Computed values

Q: What does r2SCAN give for trigonal F₂O₃Si₂ in P321?
A: The magnetic moment is 0.00 μB per atom.

Task: estimate the r2SCAN result for monoclinic Cu₂Eu₃Se₄ in C2/c.
Answer: magnetic moment 2.33 μB per atom

Q: What does HSE06 give for Mg4NiMn3O8 in C222?
A: The magnetic moment is 0.00 μB per atom.

Task: estimate the r2SCAN result for rhombohedral Mn₃NiY₂ in R3̄m.
Answer: magnetic moment 0.00 μB per atom

Task: estimate the r2SCAN result for cubic MnN₄VZn₃ in P4̄3m (remark: the magnetic order is undecided).
Answer: magnetic moment 0.00 μB per atom

Q: What does r2SCAN give for Pt3Ge5 in Pm?
A: The magnetic moment is 0.00 μB per atom.

Task: estimate the r2SCAN result for tetragonal CuNiW₂ in I4/mmm.
Answer: magnetic moment 0.00 μB per atom

Task: estimate the r2SCAN result for monoclinic HfLa₂O₄ in C2/m.
Answer: magnetic moment 0.00 μB per atom

Task: estimate the r2SCAN result for hexagonal Co₃Sc₃Si₂Sn in P6̄2m.
Answer: magnetic moment 0.00 μB per atom

Q: What does r2SCAN+U give for MnFeGa2Rh4O12 in P1 (remark: the magnetic order is undecided)?
A: The magnetic moment is 0.05 μB per atom.

Task: estimate the r2SCAN+rVV10 result for rhombohedral Be₃P₄Sb₂ in R3m.
Answer: magnetic moment 0.00 μB per atom

Task: estimate the r2SCAN+U result for Ruddlesden–Popper FFeO₃Sr₂.
Answer: magnetic moment 0.00 μB per atom

Q: What does r2SCAN+U give for SrMn7O8 in P3m1 (remark: the magnetic order is undecided)?
A: The magnetic moment is 0.31 μB per atom.

Task: estimate the r2SCAN+rVV10 result for HfTiSbSe6 in P312.
Answer: magnetic moment 0.00 μB per atom

Q: What does r2SCAN give for monoclinic C₃Mo₂Nb₂ in C2/m?
A: The magnetic moment is 0.00 μB per atom.

Task: estimate the r2SCAN result for monoclinic GdIn₃O₆ in Pc (remark: the magnetic order is undecided).
Answer: magnetic moment 0.00 μB per atom

Q: What does r2SCAN give for rhombohedral Cu₂O₃Ru in R3̄m?
A: The magnetic moment is 0.33 μB per atom.

Task: estimate the r2SCAN+U result for orthorhombic B₂Fe₂LiNi₂O₁₀Sc in Pbam.
Answer: magnetic moment 0.00 μB per atom

Task: estimate the r2SCAN result for monoclinic iron(IV) fluoride (FeF₄) in P2₁/c.
Answer: magnetic moment 0.00 μB per atom

Task: estimate the r2SCAN result for orthorhombic As₂BaCaPt in Cmcm.
Answer: magnetic moment 0.00 μB per atom

Q: What does r2SCAN+U give for BaMoO3 in P4/mmm?
A: The magnetic moment is 0.00 μB per atom.

Task: estimate the r2SCAN result for trigonal N₃Nb₂V in P3̄m1.
Answer: magnetic moment 0.00 μB per atom

Task: estimate the r2SCAN result for trigonal Al₉CaSn₅ in P3.
Answer: magnetic moment 0.00 μB per atom

Task: estimate the r2SCAN result for triclinic MgSO₃·5H₂O in P1.
Answer: magnetic moment 0.00 μB per atom